Calculated properties

BiRu2AlO6 (space group R3) / r2SCAN / density 7.840 g/cm³ / mean distance to the nearest neighbour 1.986 Å / lattice constant a 5.260 Å / lattice constant c 14.16 Å / mean distance from the Ru site to its first shell of neighbours 2.068 Å
PdNi (space group R-3m) / PBE / net magnetic moment 0.54 μB per atom